According to rev-vdW-DF2, adsorbed Mo(CH₂CHCCH₂) on Mo(110) (remark: a bond is so stretched that an adsorbate may be little more than its pieces; some starts fell apart, so it may be short-lived) has a shortest Mo(adsorbate)–Mo(surface) bond length of 2.41 Å, a shortest adsorbate-to-substrate C–Mo bond distance of 2.16 Å, a shortest adsorbate-to-substrate H–Mo bond distance of 2.04 Å, a maximum C-C bond length within the adsorbate of 1.49 Å and an adsorbate C–H bond length of 1.16 Å.